Simulation summary

formula & symmetry & system & functional & result \\
\hline
CsLi2RhCl6 & R-3, rhombohedral & under an applied pressure of 6 GPa & SevenNet-0 (machine-learned potential) & min. optical phonon freq. at Γ (imag. as negative) 50.08 cm^-1 \\
intermetallic LiZrRhPb & F-43m, #216 & - & DFT-r2SCAN & min. optical phonon freq. at Γ (imag. as negative) 145.2 cm^-1; one-third of the trace of the high-frequency dielectric tensor 18.41; mean long-wavelength refractive index 4.290; Δn (n$_{e}$ − n$_{o}$) 0.000 \\